When monoclinic Ag2In (space group Cm) is calculated with DFT-r2SCAN (remark: without LO-TO splitting), the highest-frequency Γ mode without LO–TO splitting is 161 cm⁻¹.
When rhombohedral Ba2PI (space group R-3m) is calculated with AM05, the volume per atom is 39.9 A^3/atom.